Compound  Method  Remark  Result
elementary step *EtCp + *O → *cyclo[C(CHCH₃)CHCHCHCH] + *OH over Ru(101̄1)  harmonic transition-state theory on r²SCAN+rVV10//rev-vdW-DF2  the same calculation in rev-vdW-DF2 missed its lab check on barriers  200 °C forward rate constant per site at unit coverages, log10(k/s⁻¹) 0.5; 300 °C forward rate constant per site at unit coverages, log10(k/s⁻¹) 2.7; 400 °C forward rate constant per site at unit coverages, log10(k/s⁻¹) 4.3; log₁₀(k_−1/s⁻¹), reverse step, per site with θ = 1 for each reacting adsorbate, T = 300 °C 1.4
HCOOH(ads) → HCOO(ads) + H(ads) on the Mo(321) surface  harmonic transition-state theory on rev-vdW-DF2  this method missed its lab check on barriers  log10 k_fwd (s⁻¹) at 200 °C 8.2; log10 k_fwd (s⁻¹) at 300 °C 9.0; log10 k_fwd (s⁻¹) at 400 °C 9.5; log₁₀(k_−1/s⁻¹), reverse step, per site with θ = 1 for each reacting adsorbate, T = 300 °C -4.4; log10 γ at 300 °C, γ = reaction probability per gas-surface collision 0.0